DFT results

amorphous phase of InGaZnO4 (270 K/ps quench), In atom (neighbours O at 2.08, 2.11, 2.13 and 2.48 Å; H at 1.85 Å; nearest metal Ga at 3.03 Å; 1.85 Å from the defect) at an O vacancy holding one H (charge -1; as H on metal; the missing O was bonded to 2 In and 1 Ga; nearest metals Ga at 1.6 Å, In at 2.1 Å, In at 2.7 Å, Ga at 3.5 Å and Ga at 3.6 Å); r²SCAN (remark: such values missed their lab check, which had only other elements; a learned potential made the glass; it may ionize in a larger cell; metals trap two of the electrons, and in HSE06 such forms are almost never as stable as charge +1); ¹¹⁵In quadrupolar coupling constant C_Q: -135 MHz; EFG asymmetry parameter η: 0.77
amorphous In-Ga-Zn oxide (In:Ga:Zn = 10:1:1), In atom (neighbours O at 2.06, 2.06, 2.06, 2.10 and 2.40 Å; nearest metal In at 3.17 Å; 2.39 Å from the defect) at an O vacancy (charge +2; the missing O was bonded to 3 In; nearest metals In at 1.7 Å, In at 2.3 Å, In at 2.4 Å, In at 3.1 Å and In at 3.3 Å); HSE06 on r²SCAN geometries (remark: such values missed their lab check, which had only other elements; a learned potential made the glass; includes a lasting rearrangement of the glass); ¹¹⁵In quadrupolar coupling constant C_Q: -140 MHz; EFG asymmetry parameter η: 0.62
a-InGaZnO (In:Ga:Zn = 4:2:3), In atom (neighbours O at 2.11, 2.13, 2.20, 2.33 and 2.34 Å; H at 1.81 Å; nearest metal Ga at 2.97 Å; 1.81 Å from the defect) at an O vacancy holding two H (charge 0; as two H on metals; the missing O was bonded to 3 In and 1 Zn; nearest metals Zn at 2.1 Å, In at 2.2 Å, In at 2.3 Å, In at 2.5 Å and Zn at 3.1 Å); HSE06 on r²SCAN geometries (remark: such values missed their lab check, which had only other elements; a learned potential made the glass); ¹¹⁵In quadrupolar coupling constant C_Q: -297 MHz; EFG asymmetry parameter η: 0.85
amorphous In2O3, In atom (bonded to 5 O; 3.05 Å from the defect) at interstitial H (charge +1; as a hydroxyl; nearest metals In at 2.7 Å, In at 2.7 Å, In at 2.8 Å, In at 3.1 Å and In at 3.3 Å); HSE06 on r²SCAN geometries (remark: such values missed their lab check, which had only other elements; a learned potential made the glass; includes a lasting rearrangement of the glass); ¹¹⁵In quadrupolar coupling constant C_Q: -207 MHz
amorphous In-Ga mixed oxide with a molar In-to-Ga ratio of 3:1, In atom (bonded to 6 O; 3.21 Å from the defect) at interstitial H (charge -1; as H on metal; nearest metals In at 1.9 Å, In at 2.0 Å, In at 3.2 Å, In at 3.4 Å and In at 3.5 Å); r²SCAN (remark: such values missed their lab check, which had only other elements; a learned potential made the glass; usually not the lowest form at this charge); ¹¹⁵In quadrupolar coupling constant C_Q: -148 MHz; EFG asymmetry parameter η: 0.77
a-InGaZnO (In:Ga:Zn = 4:1:1), In atom (bonded to 6 O; to 5 O without the defect; 3.60 Å from the defect) at an O vacancy (charge +2; the missing O was bonded to 2 In, 1 Ga and 1 Zn; nearest metals Ga at 2.3 Å, In at 2.3 Å, In at 2.5 Å, Zn at 2.7 Å and In at 3.6 Å); HSE06 on r²SCAN geometries (remark: such values missed their lab check, which had only other elements; a learned potential made the glass; includes a lasting rearrangement of the glass); ¹¹⁵In quadrupolar coupling constant C_Q: -179 MHz
a-InGaZnO (In:Ga:Zn = 2:1:1), In atom (bonded to 5 O; 3.72 Å from the defect) at an O vacancy (charge 0; the missing O was bonded to 2 In and 1 Ga; nearest metals Ga at 1.6 Å, In at 1.9 Å, In at 2.6 Å, Zn at 2.7 Å and Zn at 2.9 Å); r²SCAN (remark: such values missed their lab check, which had only other elements; a learned potential made the glass); ¹¹⁵In quadrupolar coupling constant C_Q: -265 MHz; EFG asymmetry parameter η: 0.39
a-InGaZnO (In:Ga:Zn = 5:1:6), In atom (bonded to 4 O; 3.43 Å from the defect) at an O vacancy holding one H (charge -1; as H on metal; the missing O was bonded to 2 In and 2 Zn; nearest metals Zn at 1.8 Å, In at 2.0 Å, Zn at 2.3 Å, In at 2.7 Å and In at 3.7 Å); r²SCAN (remark: such values missed their lab check, which had only other elements; a learned potential made the glass; it may ionize in a larger cell; metals trap two of the electrons, and in HSE06 such forms are almost never as stable as charge +1; the sign means little, as η is near 1); ¹¹⁵In quadrupolar coupling constant C_Q: -226 MHz; EFG asymmetry parameter η: 0.90
a-InGaZnO (In:Ga:Zn = 3:1:2), In atom (bonded to 6 O at 2.06 to 2.63 Å), defect-free, quenched sample 6; r²SCAN with semicore states (remark: such values missed their lab check, which had only other elements; a learned potential made the glass); ¹¹⁵In quadrupolar coupling constant C_Q: 295 MHz
amorphous In-Zn mixed oxide with a molar In-to-Zn ratio of 5:1, In atom (bonded to 4 O; 3.72 Å from the defect) at an O vacancy (charge 0; the missing O was bonded to 3 In; nearest metals In at 1.9 Å, In at 2.5 Å, In at 2.5 Å, In at 3.1 Å and In at 3.3 Å); HSE06 on r²SCAN geometries (remark: such values missed their lab check, which had only other elements; a learned potential made the glass; it may ionize in a larger cell); ¹¹⁵In quadrupolar coupling constant C_Q: -158 MHz
amorphous In-Zn mixed oxide with a molar In-to-Zn ratio of 1:2, In atom (bonded to 5 O; to 6 O without the defect; 2.93 Å from the defect) at an O vacancy (charge 0; the missing O was bonded to 4 In; nearest metals In at 1.7 Å, In at 1.8 Å, In at 2.5 Å, Zn at 2.9 Å and In at 2.9 Å); r²SCAN (remark: such values missed their lab check, which had only other elements; a learned potential made the glass; includes a lasting rearrangement of the glass); ¹¹⁵In quadrupolar coupling constant C_Q: 207 MHz; EFG asymmetry parameter η: 0.41
a-InGaZnO (In:Ga:Zn = 5:1:3), In atom (neighbours O at 2.04, 2.10, 2.17, 2.29 and 2.34 Å; nearest metal Zn at 3.05 Å; 2.49 Å from the defect) at interstitial H (charge +1; as a hydroxyl; nearest metals In at 2.5 Å, In at 2.6 Å, In at 2.7 Å, In at 2.7 Å and In at 3.0 Å); r²SCAN (remark: such values missed their lab check, which had only other elements; a learned potential made the glass); ¹¹⁵In quadrupolar coupling constant C_Q: 300 MHz; EFG asymmetry parameter η: 0.45